DFT results

Task: estimate the r2SCAN-D4//ωB97X-D3(BJ) result for the gas-phase ion-pair formation e⁻ + ZnEt(NEtMe) → ZnEt⁻ + NEtMe⁺ (rearranged) + e⁻ (remark: not checked against measurements).
Answer: 0 K thermochemical limit for the reaction 7.43 eV

Task: estimate the harmonic transition-state theory on rev-vdW-DF2 result for the reaction TaCp(NH)(CO)2* → TaCp(NH)(CO)* + CO* on N-terminated ε-TaN(10-11) (remark: this method missed its lab check on barriers).
Answer: log10 k_f(200 °C) in s⁻¹ 8.8, log10 k_f(300 °C) in s⁻¹ 9.4, log10 k_f(400 °C) in s⁻¹ 9.9 and log10 of the site-normalized backward rate constant in s⁻¹ at unit coverages, 300 °C 8.2

Task: estimate the DD-PBE0 on HSE06 geometries result for the vacancy-vacancy pair (VO–VTi) in anatase (O2Ti) (net charge -1, electron spin 1/2, roughly Cs local symmetry) (remark: this charge is never the stable one).
Answer: combined contribution of all oxygen atoms to the net spin magnetisation 1.06 electrons and combined contribution of all titanium atoms to the net spin magnetisation -0.06 electrons

Task: estimate the r2SCAN+rVV10 result for an unsupported 8-cation-layer (011) slab cleaved from ferroelectric o-Hf0.5Zr0.5O2 (Pca21) (polar along c, Hf and Zr ordered in alternate layers, after adsorption of 3 HCl on each face of the 37 Å² cell) (remark: not checked against measurements; includes the effect of the field from its faces' net charge; it may have no barrier to the lower form; only metastable).
Answer: slab energy in excess of the bulk crystal and free HCl at 0 K, divided by the total area of both surfaces 0.112 J/m², E_form from bulk monoclinic P21/c and free molecular HCl at 0 K 71.3 meV per cation and E − E_min (E_min: lowest energy found for this film) 67 meV per cation

Q: What does scalar-relativistic CCSD(T) give for a free pair of neutral helium and hafnium atoms (lowest electronic state found, relative to the separated-atom limit) (remark: not checked against measurements)?
A: The pair potential V(r) at r = 0.35 Å is 654.9 eV, the pair potential V(r) at r = 0.4 Å is 462.6 eV, the pair potential V(r) at r = 0.45 Å is 333.6 eV and the pair potential V(r) at r = 0.5 Å is 244.6 eV.

Task: estimate the transition-state theory on r2SCAN+rVV10 result for one CO molecule in methyl-terminated OSG (SiCOH) with Me/Si ≈ 0.33 (Si30C10O55H30 cell) (single-cell bottleneck, ring: 11 Si + 11 O, centre to nearest atom of unperturbed glass: 1.73 Å, shortest contact: O–H 2.29 Å) (remark: not checked against measurements; the glass is a bond-switching model; uncertain by an order of magnitude or more; a real film may be far more permeable).
Answer: base-10 logarithm of the gas permeability of that cell in mol/(m·s·Pa) at 25 °C in the dilute limit -24.6, base-10 logarithm of the gas permeability of that cell in mol/(m·s·Pa) at 200 °C in the dilute limit -21.1 and base-10 logarithm of the gas permeability of that cell in mol/(m·s·Pa) at 400 °C in the dilute limit -19.2

Q: What does PBE0-D3(BJ)//ωB97M-V give for the gas-phase reaction Zr(OMe)3(OEt) → ZrH(OMe)3 + MeCHO (remark: not checked against measurements; the saddle lies below the separated products)?
A: The one-step activation enthalpy at 298 K is 204.8 kJ mol⁻¹.

Q: What does RPBE + Boltzmann transport give for C54-Si2Ti (axes labelled so that c > b > a) (remark: the same calculation in r2SCAN missed its lab check)?
A: The electron mean free path λ along a at 295 K, from the ρλ product and the phonon-limited resistivity is 9.71 nm, the electron mean free path in the b direction at 295 K, as the ρλ product over the electron-phonon resistivity is 9.83 nm, the electron mean free path in the c direction at 295 K, as the ρλ product over the electron-phonon resistivity is 11.0 nm, the current-weighted electron MFP along a at 295 K is 10.6 nm, the λ_e along b (current-weighted, T = 295 K) is 11.1 nm and the current-weighted electron mean free path along the c axis at 295 K is 12.3 nm.

Q: What does PBEsol ΔSCF on r2SCAN geometries give for S on O's site in monoclinic ZrO2 in P21/c (charge 0, on the O site with 3 Zr at 2.05 to 2.16 Å, atom: O with 3 Zr at 2.04 to 2.28 Å, 2.8 Å from the defect) (remark: such values missed their lab check)?
A: The O 1s core-level shift relative to the same site in the perfect crystal is -0.24 eV and the ΔE_B(O 1s) relative to the perfect-crystal O site average is -0.46 eV.

Q: What does ωB97M-V/SMD//B3LYP-D4 give for the aqueous cleavage of the Si-F bond of Si(OH)3-F by HO2⁻ (keeping its O-O bond) (3 additional explicit H₂O, etchant at 1 mol L⁻¹, associative reaction path) (remark: this method missed its lab check)?
A: The electronic energy of the entrance-channel complex relative to the separated-reactant asymptote is -92.9 kJ mol⁻¹, the electronic energy change from the separated reactants to the first transition state (forming the Si-O bond) is -63.1 kJ mol⁻¹, the relative electronic energy of the adduct intermediate (separated reactants set to zero) is -97.0 kJ mol⁻¹, the electronic energy ΔE of the second TS (rupture of the Si–F bond) measured from the separated reactants is -60.7 kJ mol⁻¹ and the electronic energy ΔE of the product complex referenced to the free reactants is -84.9 kJ mol⁻¹.

Q: What does HSE06 give for H interstitial within a freestanding 1T-ZrS2 monolayer (remark: the same atoms are lower as another defect; such sites, shapes and spins missed their lab check)?
A: The total spin magnetization for charge state +1 is 0.0 μB, the nearest-neighbor distance of the H atom (to S) in the +1 charge state is 1.37 angstrom, the Bader charge of the H atom in charge state +1 is -0.13 e, the total spin magnetization for charge state -1 is 0.0 μB, the nearest-neighbor distance of the H atom (to Zr) in the -1 charge state is 2.06 angstrom and the Bader charge of the H atom in charge state -1 is -0.46 e.

Q: What does r2SCAN+rVV10 give for P6_3mc ZnO ((0001) film, +3% epitaxial strain)?
A: The calculated density is 5.632 g/cc, the effective polar phonon frequency normal to the c axis is 385 cm-1 and the effective polar phonon frequency parallel to c is 346 cm-1.